Calculated properties

DFT-HSE06 gives Rh in an interstitial position in 4H-silicon carbide (net spin moment: 2 μB for charge +1, 1 μB for charge 0, metastable defect configuration for charge +1) (remark: the carrier changes its orbital on the way; from an extrapolated curve; such barriers missed their lab check, and real ones can be far lower) a classical capture barrier from the configuration-coordinate curves (hole capture at charge 0) of 0.13 eV.
transition-state theory on r²SCAN+rVV10 predicts that a single Cu adatom on two layers of pseudomorphic Cu on Ru(0001) (remark: not checked against measurements; the added element's arrangement is assumed; only a scale, as the barrier is under 3 kT) has a rate per path of hopping in the easiest direction (25 °C) of 5.6e+11 s⁻¹, a rate per path of hopping in the easiest direction (100 °C) of 7.4e+11 s⁻¹, a rate per path of hopping in the easiest direction (250 °C) of 1e+12 s⁻¹ and a rate per path of hopping in the easiest direction (400 °C) of 1.2e+12 s⁻¹.
RPBE//rev-vdW-DF2 gives C$_2$H$_4$ adsorbed on the Al-terminated θ-CuAl$_2$(001) surface (remark: the same calculation in rev-vdW-DF2 missed its lab check on binding energies) a harmonic free energy of adsorption at 10 Pa (200 °C) of 0.53 eV, a harmonic free energy of adsorption at 10 Pa (300 °C) of 0.78 eV and a harmonic free energy of adsorption at 10 Pa (400 °C) of 1.03 eV.
PBE0-D3(BJ) predicts that the gas-phase reaction ZnH(SH) → ZnH + SH has a Zn-S distance to the leaving ligand in the reactant of 2.155 Å, a total Wiberg-Mayer bond order to the leaving ligand of 0.49, a relaxed force constant of the bond that breaks of 213 N/m, a Bader charge on the leaving ligand in the reactant of -0.47 e and an electronic dissociation energy to unrelaxed fragments of 368 kJ/mol.
scalar-relativistic r²SCAN predicts that the Ca–Y pair (neutral atoms, isolated) (unrestricted formalism, lowest electronic state obtained) has a net number of unpaired spins (2 Å apart) of 3, a net number of unpaired spins (2.2 Å apart) of 3 and a net number of unpaired spins (2.4 Å apart) of 3.
DFT-PBEsol predicts that C on O's site in a stack of amorphous SiO$_2$ between TiN(001) electrodes with 1.7 more O per nm² (d = 2.7 Å from the electrode's outermost plane, interface 1, 2 Si + 1 Ti coordination, 8.6×10¹³ cm^-2) (remark: one site in one model; the defect moves or rebonds away from this site; includes another atom's leaving its site; another form of the defect shifts it differently; only its sign was checked against measurements) has a shift of the electron barrier (positive if the effective work function rises) of 0.48 eV.
ωB97M(2)//PBE0-D3(BJ) predicts that the gas-phase reaction SbCl2 → SbCl + Cl has a bond dissociation enthalpy at 298 K of 313.1 kJ/mol.
rev-vdW-DF2 gives Sb_3 cluster on the clean m-HfO$_2$($\bar{1}$11) surface (unreacted adsorbed state) (remark: the same calculation in r2SCAN+rVV10 missed its lab check; the heaped form may be barely stable, or a saddle) an energy of the heaped or upright form less the flat-lying form of 1.00 eV.
DFT-r2SCAN predicts that Lu-substituted m-phase Hf$_{0.5}$Zr$_{0.5}$O$_2$ (P21/c) with a Lu cation fraction of 18.8% and a compensating O-vacancy fraction of 4.69% (fully relaxed, single Hf$_{13}$Zr$_{13}$Lu$_6$O$_{61}$ SQS) (remark: not checked against measurements) has a mean optical permittivity of 4.49.
DFT-r2SCAN predicts that Mg on Zn's site next to interstitial Li in wurtzite ZnO (P63mc) (charge +1, atom: O with 1 Li at 1.93 Å, 1 Mg at 2.00 Å and 3 Zn at 2.03 to 2.06 Å, 1.9 Å from the defect) has a Bader charge of O (ground state) of -1.40 e and a change in the Bader charge of O (from the perfect crystal) of -0.13 e.
harmonic transition-state theory on r²SCAN+rVV10//rev-vdW-DF2 gives loss of a C atom from CCN* to the Al/Sc-terminated Al$_3$Sc(111) surface, leaving CN* + C* (remark: the same calculation in rev-vdW-DF2 missed its lab check on barriers; an adsorbed atom has sunk below the surface; the surface itself rearranges) a log10 of the backward rate constant in s⁻¹ (300 °C, per site at unit coverages) of -1.2.
PBE0-D3(BJ)//ωB97X-D3(BJ) gives the gas-phase dissociation MoF5(SMe) → MoF5 + SMe (remark: not checked against measurements) a bond dissociation energy at 0 K of 1.32 eV.
DFT-HSE06 predicts that Sr/Hf co-substituted wurtzite GaN with cation-site fractions of 12.5% Sr and 12.5% Hf (fully relaxed, single Ga$_{36}$Sr$_6$Hf$_6$N$_{48}$ SQS) (remark: not checked against measurements) has a static permittivity perpendicular to c (at fixed strain) of 11.05 and a static permittivity along c (at fixed strain) of 12.59.
rev-vdW-DF2 predicts that CH$_3$C on the Ru/Si-terminated CsCl-type RuSi(110) surface has a shortest bond from adsorbate C to surface Si of 1.84 Å, a shortest bond from adsorbate C to surface Ru of 2.09 Å, a C-C bond length within the adsorbate of 1.50 Å and a C-H bond length within the adsorbate of 1.10 Å.
HSE06 on r²SCAN geometries gives an In atom (bonded to 5 O; 3.74 Å from the defect) at an O vacancy holding two H (charge 0; as two H on metals; the missing O was bonded to 2 In and 2 Zn; nearest metals In at 2.1 Å, Zn at 2.2 Å, Zn at 2.3 Å, In at 2.3 Å and Zn at 3.3 Å) in In-Zn-O in the amorphous phase (In:Zn at. ratio 2:1) (remark: such values missed their lab check, which had only other elements; a learned potential made the glass) a quadrupole coupling C_Q of ¹¹⁵In of 213 MHz.
RPBE on rescaled r²SCAN geometries predicts that a free-standing [100] nanowire (d = 0.48 nm) of Mo$_3$Si (trimolybdenum silicide) (Pm$\bar{3}$n) (6 atoms per unit cell, composition Mo$_4$Si$_2$) has a density of states at the Fermi level (broadened, with the Fermi level inside its gap) of 0.0166 states/(eV atom).
HSE06 on r²SCAN geometries gives an O atom (bonded to 1 In and 2 Ga; 3.05 Å from the defect) at an O vacancy holding one H (charge +1; as H on metal; the missing O was bonded to 1 In, 1 Ga and 2 Zn; nearest metals Zn at 1.6 Å, In at 2.2 Å, Zn at 2.6 Å, Ga at 3.1 Å and In at 3.4 Å) in a-InGaZnO$_4$ (cooling rate 270 K/ps) (remark: such values missed their lab check; a learned potential made the glass; includes a lasting rearrangement of the glass) a quadrupole coupling C_Q of ¹⁷O of 5.01 MHz.
RPBE on r²SCAN geometries gives vacancy-mediated Ge diffusion in TiAl$_3$ (titanium trialuminide) (I4/mmm) (substituting for Al, as a complex with a vacant Al site) (remark: not checked against measurements) a solute-vacancy binding energy (positive if they attract) of 0.12 eV.
harmonic transition-state theory on rev-vdW-DF2 gives the reaction Ir(MeCp)(cod)* → Ir(cod)* + (MeCp)* on Ir(111) precovered with 0.6 (MeCp) per nm² (1.61 nm² cell, cod: 1,5-cyclooctadiene) (remark: this method missed its lab check on clean surfaces' barriers; any barrier to entering the layer is left out; the saddle is mainly another motion than the bond's breaking; may be too fast, as any rise to the separated fragments isn't counted) a log10 of the reaction probability per collision from the gas (300 °C, if the layer doesn't block it) of -3.2.
scalar-relativistic r²SCAN gives the Cl–Ag pair (neutral atoms, isolated) (vs. E$_{cm}$, classical scattering on the repulsive part of V(r), lowest state found) (remark: not checked against measurements) a momentum-transfer cross section (at 100 eV) of 3.82 Å², a momentum-transfer cross section (at 300 eV) of 2.38 Å², a momentum-transfer cross section (at 1000 eV) of 1.29 Å² and a momentum-transfer cross section (at 3000 eV) of 0.627 Å².
DFT-r2SCAN gives an H atom (neighbours In at 1.91 Å (which has 5 O), In at 1.98 Å (5 O), In at 2.38 Å (5 O); nearest O at 2.73 and 2.79 Å) at an O vacancy holding one H (charge +1; as H on metal; the missing O was bonded to 3 In; nearest metals In at 2.0 Å, In at 2.1 Å, In at 2.2 Å, In at 3.2 Å and Ga at 3.6 Å) in amorphous In-Ga-Zn oxide (In:Ga:Zn = 3:1:1) (remark: such values missed their lab check, which had only other elements; a learned potential made the glass) a quadrupole coupling C_Q of ²H of 0.045 MHz and a field-gradient asymmetry η of 0.68.
RPBE//rev-vdW-DF2 predicts that the surface step cyclo[C(CH$_2$CH$_3$)(SiI$_2$)CHCHCHCH]* → cyclo[C(CH$_2$CH$_3$)(SiI)CHCHCHCH]* + I* on the Ni-terminated δ-Ni$_2$Si(100) surface, axes b < a < c (remark: not checked against measurements) has a reaction energy (each species adsorbed separately) of -0.50 eV.
RPBE//rev-vdW-DF2 predicts that AlFI$_2$* → AlFI* + I* on Al/Rh-terminated RhAl(110) has an energy of the transition state relative to the gas-phase reactant of -1.72 eV.
DFT-PBEsol predicts that the band of the C-C stretch of CH bonded to two C and Ru (mixed with the skeletal bend at Ru bonded to five C and three Si; the lower in wavenumber of 2 such; one mode per cell) at the reacting site after the step Si-H* + RuCp2 → Si-Ru(C5H5)* + CpH on Si(100)-(2×1)-H phase with all dimers doubly occupied as H–Si–Si–H (supercell cross-section 1.2 nm²) (remark: not checked against measurements; the product may have lower forms; rough, from few k-points) has an infrared intensity (per cell, summed over both in-plane directions) of 2.1 km/mol.